formula  symmetry  method  remark  result
ordered Co5Si0.5Ge0.5  No. 44  PBEsol  doubtful: it relaxed to a cell whose proportions differ from the given one's by over 8%  energy of mixing from Co5Si and Co5Ge in the P-62m structure 0.071 meV/atom; Poisson's ratio (Hill average) 0.321; longitudinal speed of sound in a polycrystal 6.214 km/s; transverse speed of sound in a polycrystal 3.189 km/s; elastic Debye temperature 485.2 K
RuCoNiAl3  P4mm  PBEsol  -  phonon-limited resistivity at 300 K 10 μΩ cm